Computed values

PBEsol predicts that a sheet of Mo2SSe3 (+0.8% biaxial strain in its plane) has an orientationally averaged effective hole mass (harmonic average) of 0.623 mₑ, an energy relative to the unstrained structure of 1.532 meV/atom and an average in-plane stress σ_2D (+ tensile, − compressive) of 1.166 N/m. PBE predicts that Te2Ta2S9 (Fdd2) has an orientationally averaged effective hole mass (harmonic average) of 1.052 mₑ. PBEsol predicts that Lu2ScAlO6 (P4/mmm) (remark: doubtful) has an orientationally averaged effective hole mass (harmonic average) of 0.665 mₑ. PBEsol gives Hg2Zn3S4Se (Imm2) (+1.5% shear strain between [100] and [010]) an orientationally averaged effective hole mass (harmonic average) of 0.171 mₑ, an energy relative to the unstrained structure of 0.227 meV/atom and a shear component of the stress tensor of 0.218 GPa. PBEsol predicts that Ca2H3NO6 (P-62m) has an orientationally averaged effective hole mass (harmonic average) of 3.225 mₑ. PBE gives ordered CdS0.5Se0.5 (P-4m2) (under biaxial strain of -1.2% in the (001) plane) an orientationally averaged effective hole mass (harmonic average) of 0.206 mₑ, an energy relative to the unstrained structure of 1.255 meV/atom and a half-trace of the in-plane stress tensor (compression negative) of -0.561 GPa. PBE gives BaO (P4/nmm) (remark: doubtful) an orientationally averaged effective hole mass (harmonic average) of 1.572 mₑ. r²SCAN predicts that a freestanding sheet of ordered W0.5Mo0.5Se2 (strained +1% along both in-plane axes) has an orientationally averaged effective hole mass (harmonic average) of 0.491 mₑ, an energy relative to the unstrained structure of 2.739 meV/atom and an average in-plane stress σ_2D (+ tensile, − compressive) of 1.444 N/m. r²SCAN gives WGeO4 (Pnna) (under biaxial strain of -1% in the (010) plane) (remark: doubtful) an orientationally averaged effective hole mass (harmonic average) of 2.634 mₑ. rev-vdW-DF2 predicts that PbSe (Cmcm) (remark: doubtful) has an orientationally averaged effective hole mass (harmonic average) of 0.170 mₑ. Experimentally, PbSe (Fm-3m) has a hole mass of 0.34 m_e (300 K). optB86b-vdW gives Pb2BiNbO6 (Amm2) (-3% biaxial strain in the (010) plane) an orientationally averaged effective hole mass (harmonic average) of 0.685 mₑ. WC gives SnO2 (P3221) (remark: doubtful) an orientationally averaged effective hole mass (harmonic average) of 3.873 mₑ. PBE gives HfGe2SiO8 (P3) (remark: doubtful) an orientationally averaged effective hole mass (harmonic average) of 2.788 mₑ. LAK predicts that Y2Al3B3N8 (Pm) has an orientationally averaged effective hole mass (harmonic average) of 1.518 mₑ. PBEsol gives ScIn4GaN6 (C2/m) (under biaxial strain of -2.4% in the (001) plane) (remark: doubtful) an orientationally averaged effective hole mass (harmonic average) of 0.466 mₑ. mBJ gives Mg2TiSiO6 (Cm) (on the lattice of Mg2SiGeO6) (remark: doubtful) an orientationally averaged effective hole mass (harmonic average) of 4.746 mₑ. r2SCAN+D3(BJ) predicts that ordered In0.2Ga0.4Al0.4As (Cm) has an orientationally averaged effective hole mass (harmonic average) of 0.184 mₑ. r²SCAN predicts that SrGeTeS6 (P312) has an orientationally averaged effective hole mass (harmonic average) of 1.791 mₑ. PBE+D3(BJ) predicts that ordered WSe1.75Te0.25 (Cm) (under biaxial strain of +2.4% in the (100) plane, other dimensions fixed) has an orientationally averaged effective hole mass (harmonic average) of 0.805 mₑ, an energy relative to the unstrained structure of 15.52 meV/atom and a half-trace of the in-plane stress tensor (compression negative) of 4.904 GPa. PBEsol gives ordered Cs0.5Li0.5TaO3 (Pmm2) (remark: doubtful) an orientationally averaged effective hole mass (harmonic average) of 1.435 mₑ. PBEsol gives ZrO2 (Pbcn) an orientationally averaged effective hole mass (harmonic average) of 2.007 mₑ and a highest Gamma-point phonon wavenumber of the calculated cell of 755.9 cm-1. LAK predicts that BaMgSe2 (R-3m) has an orientationally averaged effective hole mass (harmonic average) of 0.432 mₑ. PBEsol predicts that In2GaAlO6 (Cm) (remark: doubtful) has an orientationally averaged effective hole mass (harmonic average) of 2.598 mₑ. revPBE predicts that AlScO3 (Pm-3m) has an orientationally averaged effective hole mass (harmonic average) of 0.658 mₑ, a shear modulus (VRH average) of 124.5 GPa, an aggregate Young's modulus Y (VRH) of 307.0 GPa, a stiffness matrix element C11 of 363.8 GPa and a stiffness matrix element C12 of 105.3 GPa. In the lab, AlScO3 (perovskite, Pnma) shows a shear modulus of 140 GPa (isotropic aggregate value).